1. YAl3N4 (Cm), Ni on Y's site, an ordered alloy: DFT-r2SCAN shortest Ni–N separation, defect charge -1 1.98 Å, Ni off-site displacement, q = -1 0.06 Å
2. ordered Ga0.125Al0.875N (Cm, no. 8), Ni_Al, ordered alloy, Wyckoff position 2a, coordinated by 4 N at an average distance of 1.90 Å: DFT-r2SCAN shortest Ni–N separation, defect charge +2 1.85 Å, Ni off-site displacement, q = +2 0.02 Å, shortest Ni–N separation, defect charge +1 1.89 Å, Ni off-site displacement, q = +1 0.01 Å, shortest Ni–N separation, defect charge 0 1.94 Å, Ni off-site displacement, q = 0 0.01 Å